Computed values

Within DD-r2SCANH, AlB₂N₃ (space group Imm2, no. 44) (at p = 10 GPa) is found to have a calculated smallest direct gap of 5.558 eV. Within HSE06, SrO2 (space group Cmcm) is found to have a calculated smallest direct gap of 4.800 eV. Within DD-r2SCANH+SOC, Cs2LiInCl6 (space group P-3m1) (+1.5% uniaxial strain along [1-100], other dimensions held) is found to have a calculated smallest direct gap of 7.190 eV. Ag₂HgSiS₄ (space group I4̄2m, no. 121) was studied in LDA, where its calculated smallest direct gap equals 0.467 eV. AlGa₄ScP₆ (space group P3m1, no. 156) was studied in HSE06, where its calculated smallest direct gap equals 2.518 eV. GaY₄N₅ (space group Immm, no. 71) (constrained to the Sc₄GaN₅ lattice) was studied in DD-PBE0, where its calculated smallest direct gap equals 1.027 eV. AlCuS₂ (space group P6₃/mmc, no. 194) (+2.4% strain applied along the [112̄0] axis) was studied in r2SCAN, where its calculated smallest direct gap equals 1.940 eV. In the lab, unstrained AlCuS2 (I-42d) shows a band gap of 3.45 eV. 3R-WS₂ ([11̄00] axis strained by +2.4%, remaining dimensions unchanged) was studied in GFN1-xTB (tight binding) (remark: doubtful: it relaxed to a cell whose proportions differ from the given one's by over 8%), where its calculated smallest direct gap equals 1.970 eV. When unstrained WS2 (3R, R3m) is measured, the smallest direct gap is 2.06 eV (77 K, A exciton transition energy, exciton binding not added).